CsI (space group Fm-3m)
functional: PBEsol
electron effective mass m*: 0.34 mₑ
measured: CsI (CsCl type, Pm-3m): electron mass = 0.42 m_e (band mass, not polaron mass)

CdPbBr₄, two-dimensional structure, +0.5% in-plane biaxial strain
functional: GLLB-SC
electron effective mass m*: 0.64 mₑ

Al₃GaAs₄ (space group Cm), [001], [010] shear strain component = +1.5%
functional: LDA
electron effective mass m*: 0.13 mₑ

LaAs₃O₉ (space group C222₁), in the LaP₃O₉ lattice
functional: PBEsol
electron effective mass m*: 0.60 mₑ